Simulation summary

PW6B95-D3(BJ)//ωB97X-D3(BJ) gives the gas-phase oxygen transfer IrCl(CO)2 + N2O → IrOCl(CO)2 + N2 (remark: the same calculation in ωB97M-V missed its lab check on activation energies; strong spin-orbit coupling is left out; a far lower saddle may exist) an activation enthalpy at 298 K relative to the separated reactants on the triplet surface of 193.8 kJ mol⁻¹.
ωB97M-V//ωB97X-D3(BJ) predicts that the oxidative addition reaction IrCl(CO)<sub>3</sub> + CH<sub>4</sub> → IrH(CH<sub>3</sub>)Cl(CO)<sub>3</sub> in the gas phase (remark: this method missed its lab check on activation energies) has an enthalpic barrier at 298 K from infinitely separated reactants along the singlet reaction path of 138.5 kJ mol⁻¹.
r2SCAN-D4//ωB97X-D3(BJ) predicts that the gas-phase protolysis AlH(CH3CH(CH3)O)(CH3) + H2 → AlH2(CH3CH(CH3)O) + CH4 (remark: the same calculation in ωB97M-V missed its lab check on activation energies) has an enthalpic barrier at 298 K from infinitely separated reactants along the singlet reaction path of 111.4 kJ mol⁻¹.
r2SCAN-D4//ωB97X-D3(BJ) predicts that the gas-phase reaction SiF(OCH<sub>3</sub>)<sub>3</sub> + CH<sub>3</sub>OH → Si(OCH<sub>3</sub>)<sub>4</sub> + HF (remark: the same calculation in ωB97M-V missed its lab check on activation energies) has an enthalpic barrier at 298 K from infinitely separated reactants along the singlet reaction path of 80.4 kJ mol⁻¹.
CCSD(T)//ωB97X-D3(BJ) gives the vapor-phase ligand metathesis of MoO<sub>2</sub>I<sub>2</sub> with SiCl<sub>4</sub> giving MoO<sub>2</sub>ClI and SiCl<sub>3</sub>I (remark: not checked against measurements; its basis overbinds saddles with such heavy atoms, so the barrier is probably too low) an enthalpic barrier at 298 K from infinitely separated reactants along the singlet reaction path of 128.7 kJ mol⁻¹.
PBE0-D3(BJ)//ωB97X-D3(BJ) predicts that the gas-phase protolysis WHCp2(OH) + H2O → WCp2(OH)2 + H2 (remark: the same calculation in ωB97M-V missed its lab check on activation energies) has an enthalpic barrier at 298 K from infinitely separated reactants along the singlet reaction path of 181.1 kJ mol⁻¹.
PBE0-D3(BJ)//ωB97X-D3(BJ) predicts that the gas-phase protolysis MoCl3F + HF → MoCl2F2 + HCl (remark: the same calculation in ωB97M-V missed its lab check on activation energies) has an activation enthalpy at 298 K relative to the separated reactants on the triplet surface of 39.8 kJ mol⁻¹.
r2SCAN-D4//ωB97X-D3(BJ) gives the gas-phase abstraction TiCpCl3 + GeH3 → TiCpCl2 + GeH3Cl (remark: the same calculation in ωB97M-V missed its lab check on activation energies) a ΔH‡(298 K) relative to separated reactants on the doublet surface of -9.2 kJ mol⁻¹.
CCSD(T)//ωB97X-D3(BJ) predicts that the gas-phase protolysis SiClF(CH3)2 + HF → SiClF2CH3 + CH4 (remark: the same calculation in ωB97M-V missed its lab check on activation energies) has an enthalpic barrier at 298 K from infinitely separated reactants along the singlet reaction path of 153.2 kJ mol⁻¹.
ωB97M-V//ωB97X-D3(BJ) predicts that the gas-phase protolysis Ru(Me-amd)2(CO)2 + (CH3)2NNH2 → Ru(CH3N(CH3)NH)(Me-amd)(CO)2 + HMe-amd (HMe-amd: N,N'-dimethylacetamidine, Me-amd: N,N'-dimethylacetamidinate) (remark: this method missed its lab check on activation energies; the saddle lies below the separated products) has an enthalpic barrier at 298 K from infinitely separated reactants along the singlet reaction path of -33.1 kJ mol⁻¹.
PW6B95-D3(BJ)//ωB97X-D3(BJ) gives the gas-phase reaction TaBr<sub>4</sub>Cl + HCl → TaBr<sub>3</sub>Cl<sub>2</sub> + HBr (remark: the same calculation in ωB97M-V missed its lab check on activation energies) an enthalpic barrier at 298 K from infinitely separated reactants along the singlet reaction path of 12.0 kJ mol⁻¹.
ωB97M-V//ωB97X-D3(BJ) predicts that the gas-phase protolysis WH2Cp2 + CH3CH(CH3)OH → WH(CH3CH(CH3)O)Cp2 + H2 (remark: this method missed its lab check on activation energies) has an enthalpic barrier at 298 K from infinitely separated reactants along the singlet reaction path of 231.4 kJ mol⁻¹.
PW6B95-D3(BJ)//ωB97X-D3(BJ) gives the gas-phase reaction Ru(C2H5)Cp(CO)2 + Si(CH3)(OSiH3)3 → Ru(CH3)Cp(CO)2 + Si(OSiH3)3(CH2CH3) (second reactant: a molecular model of a methyl; surface modeled: a low-k organosilicate) (remark: not checked against measurements; part of the path wasn't followed, so the barrier may be higher) an enthalpic barrier at 298 K from infinitely separated reactants along the singlet reaction path of 274.4 kJ mol⁻¹.
r2SCAN-D4//ωB97X-D3(BJ) gives the gas-phase reaction Ta(CH<sub>3</sub>O)Br<sub>4</sub> + CH<sub>3</sub>OH → Ta(CH<sub>3</sub>O)<sub>2</sub>Br<sub>3</sub> + HBr (remark: the same calculation in ωB97M-V missed its lab check on activation energies) an enthalpic barrier at 298 K from infinitely separated reactants along the singlet reaction path of -20.5 kJ mol⁻¹.
ωB97M-V//ωB97X-D3(BJ) gives the gas-phase protolysis Ta(CH3)3Cl2 + CH3SH → Ta(CH3S)(CH3)3Cl + HCl (remark: this method missed its lab check on activation energies) an enthalpic barrier at 298 K from infinitely separated reactants along the singlet reaction path of 74.7 kJ mol⁻¹.
PW6B95-D3(BJ)//ωB97X-D3(BJ) gives the gas-phase ligand exchange MoH2(EtCp)2 + SiH2Cl2 → MoH(EtCp)2Cl + SiH3Cl (remark: not checked against measurements) an enthalpic barrier at 298 K from infinitely separated reactants along the singlet reaction path of 103.2 kJ mol⁻¹.
ωB97M-V//ωB97X-D3(BJ) predicts that SiH<sub>2</sub>Cl<sub>2</sub> oxidative addition at Rh(Me-amd)(CO)<sub>2</sub> forming RhH(Me-amd)(SiHCl<sub>2</sub>)(CO)<sub>2</sub> in the gas phase (Me-amd: N,N'-dimethylacetamidinate) (remark: this method missed its lab check on activation energies) has an enthalpic barrier at 298 K from infinitely separated reactants along the singlet reaction path of 30.1 kJ mol⁻¹.
ωB97M-V//ωB97X-D3(BJ) gives the gas-phase ligand exchange MoH2(EtCp)2 + Al(CH3)3 → MoH(EtCp)2(CH3) + AlH(CH3)2 (remark: not checked against measurements) an enthalpic barrier at 298 K from infinitely separated reactants along the singlet reaction path of 141.2 kJ mol⁻¹.
PW6B95-D3(BJ)//ωB97X-D3(BJ) gives the vapor-phase conversion of RhCl3 into RhH(SH)Cl3 via H2S oxidative addition (remark: the same calculation in ωB97M-V missed its lab check on activation energies; a ground state's spin is unsure) an activation enthalpy at 298 K relative to the separated reactants on the triplet surface of 2.9 kJ mol⁻¹.
r2SCAN-D4//ωB97X-D3(BJ) predicts that the gas-phase abstraction Cu(Me-amd) + Cl → Cu(CH3NC(CH3)NCH2) + HCl (Me-amd: N,N'-dimethylacetamidinate) (remark: the same calculation in ωB97M-V missed its lab check on activation energies; the saddle lies below the separated products) has a ΔH‡(298 K) relative to separated reactants on the doublet surface of -179.2 kJ mol⁻¹.
r2SCAN-D4//ωB97X-D3(BJ) predicts that the gas-phase oxidative addition RhCl(CO)2 + HBr → RhHBrCl(CO)2 (remark: the same calculation in ωB97M-V missed its lab check on activation energies) has an enthalpic barrier at 298 K from infinitely separated reactants along the singlet reaction path of -53.1 kJ mol⁻¹.
PBE0-D3(BJ)//ωB97X-D3(BJ) gives the gas-phase reaction Mo(MeCp)(CO)(NO) + SiF(OH)(OSiH3)2 → MoH(OSiF(OSiH3)2)(MeCp)(CO)(NO) (second reactant: a molecular model of a silanol beside a fluoride; surface modeled: silica) (remark: not checked against measurements) an enthalpic barrier at 298 K from infinitely separated reactants along the singlet reaction path of -42.3 kJ mol⁻¹.
r2SCAN-D4//ωB97X-D3(BJ) predicts that the oxidative addition reaction IrH(CO)<sub>3</sub> + SiH<sub>2</sub>Cl<sub>2</sub> → IrH(SiH<sub>2</sub>Cl)Cl(CO)<sub>3</sub> in the gas phase (remark: the same calculation in ωB97M-V missed its lab check on activation energies) has an enthalpic barrier at 298 K from infinitely separated reactants along the singlet reaction path of 48.4 kJ mol⁻¹.
PBE0-D3(BJ)//ωB97X-D3(BJ) predicts that the oxidative addition reaction Ir(CH<sub>2</sub>CHCH<sub>2</sub>)(CO)<sub>3</sub> + CH<sub>4</sub> → IrH(CH<sub>2</sub>CHCH<sub>2</sub>)(CH<sub>3</sub>)(CO)<sub>3</sub> in the gas phase (remark: the same calculation in ωB97M-V missed its lab check on activation energies) has an enthalpic barrier at 298 K from infinitely separated reactants along the singlet reaction path of 160.8 kJ mol⁻¹.
r2SCAN-D4//ωB97X-D3(BJ) predicts that the gas-phase reaction Hf(MeCp)2(CH3)2 + SiF(OH)(OSiH3)2 → Hf(OSiF(OSiH3)2)(MeCp)2(CH3) + CH4 (second reactant: a molecular model of a silanol beside a fluoride; surface modeled: silica) (remark: not checked against measurements) has an enthalpic barrier at 298 K from infinitely separated reactants along the singlet reaction path of -1.5 kJ mol⁻¹.
r2SCAN-D4//ωB97X-D3(BJ) predicts that the gas-phase ligand exchange GeH4 + SiCl4 → GeH3Cl + SiHCl3 (remark: not checked against measurements) has an enthalpic barrier at 298 K from infinitely separated reactants along the singlet reaction path of 190.4 kJ mol⁻¹.
PBE0-D3(BJ)//ωB97X-D3(BJ) predicts that the gas-phase abstraction Si(CH3)3(N(CH3)2) + O → Si(CH2)(CH3)2(N(CH3)2) + OH (remark: the same calculation in ωB97M-V missed its lab check on activation energies) has an activation enthalpy at 298 K relative to the separated reactants on the triplet surface of -7.4 kJ mol⁻¹.
r2SCAN-D4//ωB97X-D3(BJ) predicts that the vapor-phase ligand metathesis of TaH<sub>3</sub>Cl<sub>2</sub> with SiH<sub>4</sub> giving TaH<sub>4</sub>Cl and SiH<sub>3</sub>Cl (remark: not checked against measurements; the saddle lies below the separated products) has an enthalpic barrier at 298 K from infinitely separated reactants along the singlet reaction path of 74.1 kJ mol⁻¹.
r2SCAN-D4//ωB97X-D3(BJ) predicts that the protonolysis channel of the gas-phase TaBr5 + (CH3)2NNH2 reaction leading to Ta(CH3N(CH3)NH)Br4 + HBr (remark: the same calculation in ωB97M-V missed its lab check on activation energies) has an enthalpic barrier at 298 K from infinitely separated reactants along the singlet reaction path of -9.9 kJ mol⁻¹.
PW6B95-D3(BJ)//ωB97X-D3(BJ) predicts that the gas-phase ligand exchange Sb(N(CH3)2)3 + SiH2Cl2 → Sb(N(CH3)2)2Cl + SiH2ClN(CH3)2 (remark: not checked against measurements; part of the path wasn't followed, so the barrier may be higher; a lower saddle may exist) has an enthalpic barrier at 298 K from infinitely separated reactants along the singlet reaction path of -0.3 kJ mol⁻¹.
r2SCAN-D4//ωB97X-D3(BJ) predicts that the gas-phase silylation NbH3Cp2 + SiH4 → NbH2(SiH3)Cp2 + H2 (remark: not checked against measurements; a lower saddle may exist) has an enthalpic barrier at 298 K from infinitely separated reactants along the singlet reaction path of 196.7 kJ mol⁻¹.
ωB97M-V//ωB97X-D3(BJ) predicts that the gas-phase protolysis MoBr4 + CH3OH → Mo(CH3O)Br3 + HBr (remark: this method missed its lab check on activation energies; the saddle lies below the separated products) has an activation enthalpy at 298 K relative to the separated reactants on the triplet surface of 5.0 kJ mol⁻¹.